## La4PdNiO8 in C2/m
DFT (PBE) results
remark: not the ground state
formation energy per atom: -2.47 eV atom⁻¹

## TaPtSe4 in P2/m
PET-MAD-S 1.6 (machine-learned potential) results
remark: doubtful: it includes the strain energy of another functional's geometry
formation energy per atom: -0.58 eV atom⁻¹

## GaAlAsSb in Pmm2
DFT (PBE) results
formation energy per atom: -0.28 eV atom⁻¹

## Ti₂CN in Cm
DFT (PBEsol) results
formation energy per atom: -1.48 eV atom⁻¹